Calculated properties

DFT (r2SCAN) gives L10 TiAl(111) with one adsorbed Cl atom per cell (111 Å² surface cell) a mean Al-Cl bond length between added atoms and the substrate of 2.70 Å and a mean Ti-Cl bond length between added atoms and the substrate of 2.45 Å.